DFT results

the O-Si⁴⁺-O pathway for silicon migration around site 21 in glassy SiO2 (model A, θ(Si-O-Si) = 125° and 130°) was studied in HSE06, where its defect formation energy E_form, taking the atom in crystalline silicon as the reference equals 3.32 eV, its total-energy change for the migration step equals 0.410 eV and its E_m equals 0.88 eV.